optB88-vdW//rev-vdW-DF2 predicts that I atom transfer from adsorbed SiF₂I₂ to the Si-terminated Mo₃Si(110) surface, leaving SiF₂I* (remark: not checked against measurements) has a reaction energy with each species adsorbed separately of -0.65 eV.
RPBE//rev-vdW-DF2 predicts that the reaction Ru(tmm)(CO)* → Ru(tmm)* + CO* on Ru/Si-terminated CsCl-type RuSi(110) (tmm: trimethylenemethane) (remark: this method puts whole depositions too far uphill) has a reaction energy with each species adsorbed separately of 0.17 eV.
RPBE//rev-vdW-DF2 gives H₂* → 2 H* on H-precovered Rh(111) (7.9 H/nm²) (A = 1.01 nm²) (remark: not checked against measurements) a reaction energy with each species adsorbed separately of -0.51 eV.
r²SCAN+rVV10 gives the reaction MoF6 → MoF5* + F* at a full inhibitor layer of 3-hexyne (bound by hexyne → C6H9* + ½ H2; 3.4 per nm²), less one molecule per cell, on clean tungsten (110) surface (supercell area of 1.48 nm²) (remark: not checked against measurements) a reaction energy to the adsorbed products, relative to the separated reactants of -4.86 eV.